r²SCAN predicts that an O atom (neighbours Ga at 1.87 Å (which has 3 O), Ga at 1.90 Å (5 O), Ga at 1.96 Å (5 O); 3.82 Å from the defect) at an O vacancy holding one H (charge -1; as H on metal; the missing O was bonded to 1 In and 2 Ga; nearest metals Ga at 2.0 Å, In at 2.1 Å, Ga at 2.2 Å, Ga at 2.6 Å and Ga at 3.4 Å) in amorphous mixed oxide of indium, gallium and zinc in the atomic proportions 2:3:1 (remark: such values missed their lab check; a learned potential made the glass; it may ionize in a larger cell; metals trap two of the electrons, and in HSE06 such forms are almost never as stable as charge +1) has a ¹⁷O C_Q of 3.14 MHz and a quadrupolar asymmetry parameter ηQ of 0.71.
r2SCAN-D4//ωB97X-D3(BJ) predicts that gaseous Co(SiH3)(CO)2 (name: dicarbonyl(silyl)cobalt) (remark: not checked against measurements) has a vertical electron detachment energy of the anion of 2.68 eV.
LAK on r2SCAN geometries predicts that an In atom (bonded to 4 O at 2.06 to 2.10 Å) in amorphous mixed oxide of indium, gallium and zinc in the atomic proportions 3:2:1 (pristine, quenched model 2) (remark: such values missed their lab check, which had only other elements; a learned potential made the glass) has a ¹¹⁵In nuclear quadrupole coupling constant (C_Q) of 238 MHz.
HSE06 ΔSCF on r2SCAN geometries gives the point defect Nbᵢ in Si (charge -1, atom: Si with 4 Si at 2.34 to 2.42 Å and 1 Nb at 2.77 Å, 2.8 Å from the defect) (remark: such values missed their lab check; one k-point can split like atoms by about 0.3 eV; the frozen core may make Si's shifts 10 to 20% too large) a Si 2p XPS chemical shift relative to the defect-free host of -0.40 eV.